Computed values

r2SCAN+rVV10+SOC run on TiMo2 (P-3m1, trigonal), (0001) face, 8.3 Å thick film (remark: doubtful: it includes the strain energy of another functional's geometry) finished: surface formation energy = 3.75 J m⁻²
HISS run on Ir3Rh5 (P4/mmm, tetragonal), (110) face, 3.8 Å thick film (remark: doubtful: it includes the strain energy of another functional's geometry) finished: surface formation energy = 3.00 J m⁻²
LDA+U run on SrMg2CrN4 (Pmn2_1, orthorhombic), (010) face, 11.2 Å thick film (remark: doubtful: it includes the strain energy of another functional's geometry) finished: surface formation energy = 1.18 J m⁻²
HSEsol run on Ba3Ca (P-6m2, hexagonal), (11-20) face, 6.3 Å thick film (remark: doubtful: it includes the strain energy of another functional's geometry) finished: surface formation energy = 0.36 J m⁻²
hybrid DFT (HSE06) run on FeSeS (P2_13, cubic), (001) face, 5.5 Å thick film finished: surface formation energy = 0.91 J m⁻²
hybrid DFT (HSE06) run on PdNi5 (P-6m2, hexagonal), (11-20) face, 7.6 Å thick film (remark: doubtful: it includes the strain energy of another functional's geometry) finished: surface formation energy = 1.22 J m⁻²
PBEsol+D3(BJ) run on KTlO (C2/m, monoclinic), (010) face, 3.6 Å thick film (remark: doubtful: it includes the strain energy of another functional's geometry) finished: surface formation energy = 0.58 J m⁻²
optPBE-vdW run on NaCl-type NpAs, (001) face, 11.4 Å thick film finished: surface formation energy = 0.96 J m⁻²
vdW-DF3-opt1 run on BaB6 (Pm-3m, cubic), (110) face, 9.0 Å thick film (remark: doubtful: it includes the strain energy of another functional's geometry) finished: surface formation energy = 2.89 J m⁻²
HISS+SOC run on IrInO4 (P2/c), (001) surface, 10.6 Å film (remark: doubtful: it includes the strain energy of another functional's geometry) finished: surface formation energy = 1.49 J m⁻²
EAM (force field) run on MoPt2Ag (P4/mmm, tetragonal), (110) face, 7.9 Å thick film finished: surface formation energy = 1.96 J m⁻²
optB88-vdW run on LuH2O2Cl (P21/m), (010) surface, 3.5 Å film (remark: doubtful: it includes the strain energy of another functional's geometry) finished: surface formation energy = 0.52 J m⁻²
HSE03 run on YScSb (P4/nmm, tetragonal), (100) face, 10.7 Å thick film (remark: doubtful: it includes the strain energy of another functional's geometry) finished: surface formation energy = 1.20 J m⁻²
DFT (PBEsol) run on HfSb2 (I4/mcm, tetragonal), (101) face, 9.0 Å thick film finished: surface formation energy = 0.87 J m⁻²
vdW-DF-cx run on Y5Bi4Se (I4/m), (100) surface, 9.7 Å film (remark: doubtful: it includes the strain energy of another functional's geometry) finished: surface formation energy = 0.97 J m⁻²
vdW-DF2 run on ScFe6Ge4 (R-3m, rhombohedral), (0001) face, 13.1 Å thick film (remark: not the ground state; doubtful: it includes the strain energy of another functional's geometry) finished: surface formation energy = 0.99 J m⁻²
DFT (PBEsol) run on Nb6Mo5Ge (Immm, orthorhombic), (001) face, 13.5 Å thick film finished: surface formation energy = 2.98 J m⁻²
PET-OMAD-S (machine-learned potential) run on CaSb (R3m, rhombohedral), (11-20) face, 9.7 Å thick film finished: surface formation energy = 0.69 J m⁻²
r2SCAN+D3(BJ) run on HgS (P4_2/mnm, tetragonal), (101) face, 14.4 Å thick film finished: surface formation energy = 0.11 J m⁻²
DFT (r2SCAN) run on CdSnZnO3 (P2_1/m, monoclinic), (010) face, 4.4 Å thick film finished: surface formation energy = 0.60 J m⁻²
PET-OMat-S (machine-learned potential) run on MnFeCoNi (P3m1), (11-20) surface, 6.1 Å film finished: surface formation energy = 2.54 J m⁻²
hybrid DFT (HSE06) run on Ti2AgAl3 (P3m1, trigonal), (11-20) face, 4.4 Å thick film (remark: doubtful: it includes the strain energy of another functional's geometry) finished: surface formation energy = 1.45 J m⁻²
optB88-vdW run on AuAg3In8 (Pm-3m), (111) surface, 11.4 Å film (remark: doubtful: it includes the strain energy of another functional's geometry) finished: surface formation energy = 0.59 J m⁻²
DFT (PBEsol) run on MgNiIn (Pnma, orthorhombic), (100) face, 4.3 Å thick film finished: surface formation energy = 1.10 J m⁻²